ordered Ga0.5Al0.5Te in P3m1, trigonal by PET-MAD-S 1.6+D3(BJ) (machine-learned potential) → c44 8.93 GPa, VRH Poisson's ratio 0.228
CdZnTe2 in P3m1, (11-20) surface, 6.8 Å film by HSEsol → valence band maximum below the vacuum level 6.1 eV
zirconium nitride in P63/mmc, hexagonal by PBEsol → density of states within about 0.2 eV of the Fermi energy 0.301 states/eV per atom
SrPd2As2 in P4/nmm, tetragonal, (100) facet, 4.5 Å thick film by PBE → calculated energy gap 0.0 eV [measured: bulk SrPd2As2 (ThCr2Si2 type, collapsed tetragonal, I4/mmm): band gap = 0 eV (a metal, no gap)]
ordered Ga0.5Al0.5N in P3m1, trigonal, In_Al (site 2 of 2), 1 of 8 replaced by HSE06@PBE → calculated max. energy gap near EF 3.806 eV, calculated ε(lowest unoccupied) − ε(highest occupied) 3.806 eV
CuInF4 in C2/m, (100) surface, 3.4 Å film by PBE+U+D3(BJ) (remark: doubtful) → workfunction 5.8 eV
SnSi7C6Ge2 in Pm, Sb substituting for Si (site 4 of 7), 1 in 14 by PBEsol → a 5.822 Å, b lattice parameter 3.201 Å, c-axis lattice parameter 11.64 Å, mean distance between the dopant and its 2 nearest neighbours 2.229 Å, per-atom volume change ΔV/V0 2.137 %
ordered GaSb0.75As0.25 in P-43m, cubic by PET-OMAD-S (machine-learned potential) → isotropic shear modulus μ (Hill approximation) 29.63 GPa, Hill-averaged Young's modulus 74.71 GPa, enthalpy of mixing ΔH_mix from the F-43m end members GaSb and GaAs 15.21 meV atom⁻¹
Al3P2As in Imm2, (100) surface, 7.8 Å film by revPBE+D3(BJ) → valence band maximum below the vacuum level 5.4 eV
NiCuAl, (110)-cut slab, thickness t ≈ 12 Å by r²SCAN → calculated energy gap 0.0 eV
TiTaSi4 in F222, orthorhombic, Va_Ti^0, 36-site supercell, all Δμ = 0 relative to the elemental phases by PBE (remark: doubtful: it includes the strain energy of another functional's geometry) → formation energy 3.8 eV
TiWRh2 in P4/mmm, tetragonal, Mo_W, with 25% molybdenum by PBE → density of states within about 0.4 eV of the Fermi energy 0.882 states/eV per atom
MnCo2ZnF8 in Pm by PBEsol (remark: doubtful: it includes the strain energy of another functional's geometry) → enthalpy of mixing ΔH_mix from the P2/m end members Co3ZnF8 and Mn3ZnF8 2.992 meV atom⁻¹
WMo2 in Fmmm, (010) surface, 8.9 Å film by PBE (remark: doubtful: it includes the strain energy of another functional's geometry) → E_surf 2.9 J/m²
ordered Ge0.5Si0.5O2 in Pmn21, orthorhombic, (100) facet, 5.6 Å thick film by PBEsol → mean NN distance 1.716 Å, geometric slab thickness excluding atomic radii 5.889 Å, minimum distance between any two atoms 1.672 Å
KAlTe2 in I4/mcm, tetragonal, (101) facet, 5.3 Å thick film by PBE+D3 → valence band maximum below the vacuum level 4.5 eV